HfCl4 on the bare aluminum (111) surface, molecularly adsorbed at 0.91 per nm² by r²SCAN+rVV10 -> ΔΦ 0.79 eV